Compound & Space group & Case & Theory & Remark & Result & measured \\
\hline
Zr₂SnSSe₅ & Cm & +1.6% biaxial strain in the (001) plane & rev-vdW-DF2 & - & strain-induced change in total energy 4.249 meV/atom; mean in-plane stress σ∥ (positive = tensile) 1.691 GPa & - \\
lonsdaleite-type Sn & - & - & GFN1-xTB (tight binding) & - & elastic constant C44 17.71 GPa; VRH Poisson's ratio 0.340; calculated Vickers hardness (empirical relation) 3.118 GPa; polycrystalline longitudinal sound velocity 3.865 km s⁻¹; polycrystalline transverse sound velocity 1.902 km s⁻¹; Debye temperature from elastic constants 195.2 K & Sn (I41/amd): Poisson's ratio 0.33 (293 K, annealed), Vickers hardness 5 kgf/mm², longitudinal speed of sound 3380 m/s (293 K), transverse speed of sound 1.67 km/s (298 K); Sn (white, I41/amd): Debye temperature 189 K \\
Hf₂Ti₂MoIr₃ & I4̄m2 & - & SCAN+rVV10 & doubtful: it includes the strain energy of another functional's geometry & formation enthalpy -0.9 eV/atom & - \\
LiCdAlTe₃ & Cm & - & DFT (LDA) & doubtful: it includes the strain energy of another functional's geometry & formation enthalpy -0.6 eV/atom & - \\